First-principles data

free-standing (011) slab of polar orthorhombic (Pca21) HfO2 with 6 cation layers, polarized along c, with OH⁻ and H⁺ bound to the positive and negative surfaces respectively, each at a coverage of 1 per 37 Å² / r2SCAN+rVV10 (remark: not checked against measurements; the bare film is only metastable; sensitive to the arrangement of H) / change in ionization potential relative to the bare film (from the bulk VBM, averaged over both surfaces): 0.19 eV
freestanding Hf0.5Zr0.5O2 membrane with (001) faces and 6 cation layers, derived from the tetragonal P42/nmc polymorph, cations ordered in alternating Hf and Zr planes, 2 H2O added to each face of the 26 Å² surface cell, Miller indices for a 3.6 × 3.6 × 5.2 Å cell / HSE06 on r2SCAN+rVV10 geometries (remark: not checked against measurements; the bare film is only metastable; it may have no barrier to the lower form; sensitive to the arrangement of H; only metastable) / change in ionization potential relative to the bare film (from the bulk VBM, averaged over both surfaces): -1.65 eV